DFT (r2SCAN) predicts that tetragonal B$_{4}$Ca (P4/mbm) has a modulus of rigidity (G) of 122 GPa and an E-modulus of 287 GPa.